At the r²SCAN level, barium titanium oxide (BaTiO3) [Cmc2_1, no. 36] shows a magnetic moment of 0.00 μ_B/atom.
According to r²SCAN, Ag2CdGeS4 [I-42m, no. 121] has a crystal density of 4.77 g/cm³, an energy relative to competing phases of 15 meV/atom and a cohesive energy of 3.25 eV atom⁻¹. In experiments on Ag2CdGeS4 (orthorhombic), the density is 4.8334 g/cm³ (calculated from X-ray cell).
According to r²SCAN, strontium lanthanum nickel hydride (SrLaNiH5) [P2_1/m, no. 11] has a modulus of rigidity of 33 GPa and a Young's modulus of elasticity of 84 GPa.
At the HSE level, CsKHg2Cd4Te7 [Cmm2, no. 35] shows a formation energy from the elements of -0.64 eV atom⁻¹.